First-principles data

r2SCAN+rVV10 run on demicheleite-(Br) (bismuth sulfobromide) [Pnma] finished: average QTAIM charge of Bi = 1.40 e, average QTAIM charge of S = -0.82 e, average QTAIM charge of Br = -0.58 e
r2SCAN run on hexagonal CsNaO4Se [P63] finished: average QTAIM charge of Cs = 0.90 e, average QTAIM charge of Na = 0.90 e, average QTAIM charge of Se = 2.96 e, average QTAIM charge of O = -1.19 e
r2SCAN+U run on hexagonal strontium hexaferrite [P63/mmc] finished: average QTAIM charge of Sr = 1.67 e, average QTAIM charge of Fe = 1.89 e, average QTAIM charge of O = -1.28 e
r2SCAN+U run on triclinic FeO6WZn2 [P1] finished: average QTAIM charge of Zn = 1.37 e, average QTAIM charge of Fe = 1.53 e, average QTAIM charge of W = 3.20 e, average QTAIM charge of O = -1.24 e
r2SCAN run on monoclinic Cr4RbSe8Ti [C2/m] finished: average QTAIM charge of Rb = 0.84 e, average QTAIM charge of Cr = 1.25 e, average QTAIM charge of Ti = 1.65 e, average QTAIM charge of Se = -0.93 e
r2SCAN+rVV10 run on monoclinic AuBr3Rb [C2/m] finished: average QTAIM charge of Rb = 0.87 e, average QTAIM charge of Au = 0.38 e, average QTAIM charge of Br = -0.42 e
r2SCAN+rVV10 run on monoclinic C6H14CuO8 [P21/c] finished: average QTAIM charge of Cu = 1.32 e, average QTAIM charge of H = 0.23 e, average QTAIM charge of C = 0.88 e, average QTAIM charge of O = -1.22 e
r2SCAN run on cubic As4Ni3Zr3 [I-43d] finished: average QTAIM charge of Zr = 1.73 e, average QTAIM charge of Ni = -0.55 e, average QTAIM charge of As = -0.89 e
r2SCAN+U+rVV10 run on monoclinic Ga2I8V [C2/m] finished: average QTAIM charge of Ga = 1.04 e, average QTAIM charge of V = 1.23 e, average QTAIM charge of I = -0.41 e
r2SCAN run on RhAu2Zn4 [I4/mmm] finished: average QTAIM charge of Rh = -0.75 e, average QTAIM charge of Au = -0.60 e, average QTAIM charge of Zn = 0.48 e
r2SCAN run on hexagonal B4HfLa [P6/mmm] finished: average QTAIM charge of La = 1.10 e, average QTAIM charge of Hf = 1.83 e, average QTAIM charge of B = -0.73 e
r2SCAN+U run on trigonal Ba2F6Mn [P-3m1] finished: average QTAIM charge of Ba = 1.72 e, average QTAIM charge of Mn = 1.62 e, average QTAIM charge of F = -0.85 e